DFT results

Q: What does PET-OMAD-S (machine-learned potential) give for SnPb3Ge2Si2 (Fmm2) (remark: doubtful: it relaxed to a cell whose proportions differ from the given one's by over 8%)?
A: The shear modulus (Hill average) is 11.35 GPa, the Young's modulus (Hill average) is 31.41 GPa, the highest zone-centre vibration of the computed cell is 331.1 cm⁻¹ and the energy of mixing from Sn2GeSi and Pb2GeSi in the Pmm2 structure is 9.843 meV/atom.

Task: estimate the PET-OMat-S (machine-learned potential) result for La2Pt3AuSnSi3 (P1).
Answer: shear modulus (Hill average) 30.74 GPa, Young's modulus (Hill average) 84.41 GPa, highest zone-centre vibration of the computed cell 360.8 cm⁻¹ and energy of mixing from La2Pt3AuSi4 and La2Pt3AuSn4 in the C2 structure 30.14 meV/atom

Task: estimate the PET-MAD-S 1.6 (machine-learned potential) result for ZrSiC2 (P63mc).
Answer: shear modulus (Hill average) 68.46 GPa, Young's modulus (Hill average) 179.3 GPa, elastic constant C11 270.9 GPa, elastic constant C12 80.90 GPa, elastic constant C13 93.04 GPa and elastic constant C33 347.9 GPa

Task: estimate the EAM (force field) result for Co2AlPb2 (P-3m1).
Answer: shear modulus (Hill average) 9.42 GPa, Young's modulus (Hill average) 26.50 GPa, elastic constant C11 78.30 GPa, elastic constant C12 68.50 GPa, elastic constant C13 39.15 GPa and elastic constant C33 40.58 GPa

Task: estimate the SevenNet-l3i5 (machine-learned potential) result for HfZrSn2O8 (P-1).
Answer: shear modulus (Hill average) 83.90 GPa, Young's modulus (Hill average) 219.4 GPa, highest zone-centre vibration of the computed cell 739.5 cm⁻¹ and energy of mixing from HfZr3O8 and HfSn3O8 in the C2/m structure 15.38 meV/atom

Task: estimate the Stillinger-Weber (force field) result for CdHgZnTe3 (Cm).
Answer: shear modulus (Hill average) 17.82 GPa, Young's modulus (Hill average) 47.30 GPa, Poisson's ratio (Hill average) 0.327, longitudinal speed of sound in a polycrystal 3.239 km/s, transverse speed of sound in a polycrystal 1.643 km/s and elastic Debye temperature 172.9 K

Q: What does SevenNet-0 (machine-learned potential) give for Zn2SeTe (P3m1)?
A: The shear modulus (Hill average) is 14.31 GPa, the Young's modulus (Hill average) is 38.89 GPa, the elastic constant C11 is 65.98 GPa, the elastic constant C12 is 38.66 GPa, the elastic constant C13 is 30.31 GPa and the elastic constant C33 is 83.29 GPa.

Q: What does PET-MAD-S 1.6 (machine-learned potential) give for PtPdZn2 (Pmmm)?
A: The shear modulus (Hill average) is 56.24 GPa and the Young's modulus (Hill average) is 150.1 GPa.

Q: What does DFT (PBEsol) give for In4AsPSb2 (Pm) (remark: doubtful)?
A: The shear modulus (Hill average) is 23.63 GPa, the Young's modulus (Hill average) is 61.03 GPa, the Poisson's ratio (Hill average) is 0.291, the Vickers hardness (empirical estimate) is 3.568 GPa, the longitudinal speed of sound in a polycrystal is 3.864 km/s and the transverse speed of sound in a polycrystal is 2.096 km/s.

Task: estimate the DFT (PBEsol) result for Hf2GeSiO8 (I-4).
Answer: shear modulus (Hill average) 103.7 GPa, Young's modulus (Hill average) 272.8 GPa, elastic constant C11 442.6 GPa, elastic constant C12 196.3 GPa, elastic constant C13 150.3 GPa and elastic constant C33 356.3 GPa

Task: estimate the EAM (force field) result for L12 PtAu3.
Answer: shear modulus (Hill average) 9.81 GPa, Young's modulus (Hill average) 28.76 GPa, energy of mixing from Au and Pt in the Fm-3m structure 24.44 meV/atom, Poisson's ratio (Hill average) 0.466, longitudinal speed of sound in a polycrystal 2.857 km/s and transverse speed of sound in a polycrystal 0.720 km/s

Task: estimate the PET-OMAD-S (machine-learned potential) result for Ga2AlAs2Sb (I-4m2).
Answer: shear modulus (Hill average) 33.20 GPa, Young's modulus (Hill average) 83.69 GPa, elastic constant C11 108.5 GPa, elastic constant C12 23.95 GPa, elastic constant C13 43.65 GPa and elastic constant C33 84.74 GPa

Q: What does PET-OMat-S+D3(BJ) (machine-learned potential) give for Mg2Hg2Se3S (Fmm2)?
A: The shear modulus (Hill average) is 13.79 GPa, the Young's modulus (Hill average) is 37.90 GPa, the highest zone-centre vibration of the computed cell is 342.2 cm⁻¹, the energy of mixing from MgHgS2 and MgHgSe2 in the P-4m2 structure is 2.220 meV/atom, the Poisson's ratio (Hill average) is 0.375 and the longitudinal speed of sound in a polycrystal is 3.506 km/s.

Q: What does PET-MAD-S 1.6 (machine-learned potential) give for Mg2SnSiN4 (I-4)?
A: The shear modulus (Hill average) is 86.07 GPa, the Young's modulus (Hill average) is 216.9 GPa, the elastic constant C11 is 226.6 GPa, the elastic constant C12 is 98.45 GPa, the elastic constant C13 is 125.2 GPa and the elastic constant C33 is 203.7 GPa.

Task: estimate the PET-OMat-S (machine-learned potential) result for Ga5AlAsSb5 (Cm).
Answer: shear modulus (Hill average) 28.51 GPa, Young's modulus (Hill average) 70.88 GPa, Poisson's ratio (Hill average) 0.243 and Vickers hardness (empirical estimate) 4.305 GPa

Task: estimate the PET-MAD-S 1.6 (machine-learned potential) result for Al3InAs4 (P-43m).
Answer: shear modulus (Hill average) 35.24 GPa, Young's modulus (Hill average) 89.31 GPa, energy of mixing from InAs and AlAs in the F-43m structure 12.66 meV/atom, Poisson's ratio (Hill average) 0.267, Vickers hardness (empirical estimate) 5.321 GPa and longitudinal speed of sound in a polycrystal 5.108 km/s

Q: What does PET-MAD-S 1.6 (machine-learned potential) give for Ti2NbN3 (I4/mmm)?
A: The shear modulus (Hill average) is 121.2 GPa, the Young's modulus (Hill average) is 315.8 GPa, the elastic constant C11 is 427.5 GPa, the elastic constant C12 is 253.0 GPa, the elastic constant C13 is 115.5 GPa and the elastic constant C33 is 579.7 GPa.

Q: What does MACE-MPA-0 (machine-learned potential) give for InGaScAlO6 (Cm)?
A: The shear modulus (Hill average) is 50.78 GPa, the Young's modulus (Hill average) is 135.3 GPa, the highest zone-centre vibration of the computed cell is 717.4 cm⁻¹, the Poisson's ratio (Hill average) is 0.332, the longitudinal speed of sound in a polycrystal is 6.364 km/s and the transverse speed of sound in a polycrystal is 3.189 km/s.

Task: estimate the DFT (PBE) result for LaSi2NbO8 (I-4m2).
Answer: shear modulus (Hill average) 61.75 GPa, Young's modulus (Hill average) 165.1 GPa, elastic constant C11 298.5 GPa, elastic constant C12 46.58 GPa and elastic constant C13 114.8 GPa

Task: estimate the Stillinger-Weber (force field) result for Hg3Zn3TeSe5 (P31m).
Answer: shear modulus (Hill average) 23.88 GPa, Young's modulus (Hill average) 63.14 GPa, highest zone-centre vibration of the computed cell 309.5 cm⁻¹ and energy of mixing from HgZnSe2 and HgZnTe2 in the P3m1 structure -0.535 meV/atom

Q: What does DFT (PBE) give for LiGaS2 (R3m)?
A: The shear modulus (Hill average) is 18.49 GPa, the Young's modulus (Hill average) is 47.74 GPa, the elastic constant C11 is 82.05 GPa and the elastic constant C12 is 34.56 GPa.

Q: What does Stillinger-Weber (force field) give for Zn5Se2Te3 (R3m)?
A: The shear modulus (Hill average) is 28.07 GPa, the Young's modulus (Hill average) is 74.26 GPa, the elastic constant C11 is 122.0 GPa, the elastic constant C12 is 57.42 GPa, the elastic constant C13 is 44.03 GPa and the elastic constant C33 is 99.37 GPa.

Task: estimate the r2SCAN meta-GGA result for VFeSb (F-43m).
Answer: shear modulus (Hill average) 68.49 GPa, Young's modulus (Hill average) 181.8 GPa, elastic constant C11 314.5 GPa, elastic constant C12 105.4 GPa, elastic constant C44 51.28 GPa and Poisson's ratio (Hill average) 0.327

Task: estimate the rigid-ion Morse (force field) result for Mg3ZnSiGeO8 (P3m1).
Answer: shear modulus (Hill average) 30.10 GPa, Young's modulus (Hill average) 82.53 GPa, highest zone-centre vibration of the computed cell 885.7 cm⁻¹, energy of mixing from Mg3ZnSi2O8 and Mg3ZnGe2O8 in the P-3m1 structure 0.173 meV/atom, Poisson's ratio (Hill average) 0.371 and longitudinal speed of sound in a polycrystal 6.093 km/s

Task: estimate the PET-OMat-S (machine-learned potential) result for LaYRe4Si2C2 (Amm2).
Answer: shear modulus (Hill average) 68.35 GPa, Young's modulus (Hill average) 183.9 GPa, highest zone-centre vibration of the computed cell 814.8 cm⁻¹, Poisson's ratio (Hill average) 0.345, longitudinal speed of sound in a polycrystal 5.166 km/s and transverse speed of sound in a polycrystal 2.512 km/s

Task: estimate the PET-OMAD-S (machine-learned potential) result for YNbSi4 (Amm2).
Answer: shear modulus (Hill average) 80.68 GPa and Young's modulus (Hill average) 197.1 GPa

Task: estimate the Stillinger-Weber (force field) result for Hg5SSe4 (R3m).
Answer: shear modulus (Hill average) 19.75 GPa, Young's modulus (Hill average) 52.87 GPa, elastic constant C11 83.66 GPa, elastic constant C12 41.85 GPa, elastic constant C13 38.59 GPa and elastic constant C33 86.34 GPa

Task: estimate the DFT (PBEsol) result for InAl2P2As (Imm2).
Answer: shear modulus (Hill average) 38.56 GPa and Young's modulus (Hill average) 98.80 GPa

Q: What does PET-OMAD-S (machine-learned potential) give for Be2Cd2HgTe5 (R3m)?
A: The shear modulus (Hill average) is 17.37 GPa, the Young's modulus (Hill average) is 46.22 GPa, the elastic constant C11 is 65.29 GPa, the elastic constant C12 is 29.55 GPa, the elastic constant C13 is 32.67 GPa and the elastic constant C33 is 95.29 GPa.

Task: estimate the PET-OMat-S (machine-learned potential) result for SnPbSi4C2Ge4 (Cm).
Answer: shear modulus (Hill average) 38.59 GPa, Young's modulus (Hill average) 98.98 GPa, highest zone-centre vibration of the computed cell 609.2 cm⁻¹, Poisson's ratio (Hill average) 0.283, longitudinal speed of sound in a polycrystal 4.948 km/s and transverse speed of sound in a polycrystal 2.724 km/s

Task: estimate the PET-MAD-S 1.6 (machine-learned potential) result for ScGa2Al3N6 (Cm).
Answer: shear modulus (Hill average) 99.36 GPa, Young's modulus (Hill average) 253.3 GPa, highest zone-centre vibration of the computed cell 721.9 cm⁻¹, energy of mixing from GaAlN2 and ScAlN2 in the R3m structure 8.862 meV/atom, Poisson's ratio (Hill average) 0.275 and longitudinal speed of sound in a polycrystal 8.678 km/s

Task: estimate the SevenNet-0 (machine-learned potential) result for La3Y3Nb2O14 (Pm).
Answer: shear modulus (Hill average) 64.66 GPa, Young's modulus (Hill average) 160.9 GPa, highest zone-centre vibration of the computed cell 785.6 cm⁻¹, Poisson's ratio (Hill average) 0.244, longitudinal speed of sound in a polycrystal 5.780 km/s and transverse speed of sound in a polycrystal 3.363 km/s